Simulation summary

At the HISS level, an N dangling bond (backed by two Ga and one Al) with S in place of the N near the interface of Al2O3 on Al0.25Ga0.75N(0001) (1.3 Å into the Al0.25Ga0.75N from interface 2, the N face, (000-1), of Al0.25Ga0.75N against Al2O3) (remark: one site in one model; not checked against measurements) shows a passivation reaction energy (negative if exothermic) exchanging atoms with orthorhombic S8 and N2 molecules (Fermi level at mid-gap of Al0.25Ga0.75N) of -1.66 eV.
At the HISS level, an N dangling bond (backed by two Si) with S in place of the N near the interface of Si4O5N2 on Si(001) (4.5 Å into the amorphous Si4O5N2 from interface 2) (remark: one site in one model; not checked against measurements) shows a passivation reaction energy (negative if exothermic) exchanging atoms with orthorhombic S8 and N2 molecules (Fermi level at mid-gap of Si) of -1.21 eV.